Simulation summary

At the DFT (LDA) level, B2CS (space group R3m) (at a pressure of 1.5 GPa) shows an effective mass of electrons of 0.37 m₀.
According to rVV10, Sn2SSe (space group Amm2) (lattice fixed to that of Pb2SSe) has an effective mass of electrons of 0.15 m₀.
At the PBE+D3(BJ) level, ZnMgCl4 (space group C2/m) (biaxial ε∥ = +3.6%, (100) plane) shows an effective mass of electrons of 0.46 m₀.
According to DFT (r2SCAN), AlInSb2 (space group P-4m2) (+2.4% uniaxial deformation along [001], cell otherwise fixed) has an effective mass of electrons of 0.05 m₀.
At the DFT-PBE level, LaZrNO2 (space group Pmma) shows an effective mass of electrons of 0.51 m₀.
At the DFT-PBEsol level, SnRbBr2I (space group P4/mmm) (remark: doubtful: the gap is so narrow that the bands may be inverted) shows an effective mass of electrons of 0.07 m₀.
At the optB88-vdW level, TiZrBa2O6 (space group P4/mmm) (shear strain of +3.6% between the [100] and [001] directions) (remark: doubtful) shows an effective mass of electrons of 0.71 m₀.
According to DFT (r2SCAN), an atomically thin sheet of SiP (both in-plane lattice constants changed by -1%) (remark: doubtful) has an effective mass of electrons of 0.66 m₀.
At the revPBE level, PbGeSSe (space group Pmc21) (remark: doubtful) shows an effective mass of electrons of 0.23 m₀.
According to DFT-PBEsol, GaIn3S6 (space group R3) (biaxial ε∥ = +1.5%, (0001) plane) (remark: doubtful: the gap is so narrow that the bands may be inverted) has an effective mass of electrons of 0.06 m₀.
At the PBE+D3 level, Li16Sb2N8O (space group R-3) shows an effective mass of electrons of 0.44 m₀.
According to SCAN, Al2AsSb (space group P3m1) has an effective mass of electrons of 0.16 m₀.